{"compound": "BaRhGe3(101) slab", "space_group": "#107", "system": "top layer half a plane of Ba, then Ge and Rh", "method": "r²SCAN", "work function [eV]": 2.54}
{"compound": "SrZn2As2", "space_group": "#164", "system": "antisite zinc on the arsenic sublattice (Zn_{As}), in the growth that favours it most", "method": "r²SCAN with HSE06 band edges", "formation energy with Fermi level in mid gap [eV]": 2.28}